| Crystal | Space group | Case | Functional | Remark | Result |
|---|---|---|---|---|---|
| NpB12 | Fm-3m | C substituting for B, 8.33% C | HSEsol | - | N(E) within ~0.4 eV of EF 0.109 states/eV per atom; spin polarization ratio near the Fermi energy -6.85 %; total magnetic moment per cell 3.889 μB; highest spin moment of any atom 3.136 μB |
| Cu2HgSnTe4 | I-42m | P substituting for Te, 1 in 16 | SG4 | doubtful: it includes the strain energy of another functional's geometry | ΔE_sub 0.43 eV |
| Au2Sb (0001) surface | #194 | 17.1 Å film | DFT-PBEsol | - | γ_surf 1.25 J m-2 |
| LiNaSeO4 (100) surface | #82 | 5.3 Å film | TASK | - | E_vac − E_CBM 0.54 eV |